Calculated properties

| Compound | Space group | Functional | Vertical energy spacing from the valence band edge to the next band below [eV] |
|---|---|---|---|
| orthorhombic Mg$_{2}$HgS$_{3}$ | #36 | a calculation of effective masses (r2SCAN on HSE06's structure, without spin-orbit coupling) | 0.02 |
| cubic Rb$_{2}$AgBiCl$_{6}$ | #225 | r²SCAN | 0.75 |